DFT results

Formula & Space group & Theory & Remark & Electron thermal conductivity k$_e$ at 300 K (WF law) [W m-1 K-1] & B/G & Speed of sound (longitudinal) [km/s] & Shear wave velocity [km/s] & Mean sound velocity v$_m$ [km/s] & Debye temp. [K] & Minimum lattice thermal conductivity [W m-1 K-1] \\
\hline
ScMg$_3$Ag$_4$ & #123 & DFT-r2SCAN & metallic, and in good metals electrons carry most of the heat & 67 & 2.24 & 4.38 & 2.32 & 2.59 & 292 & 0.72 \\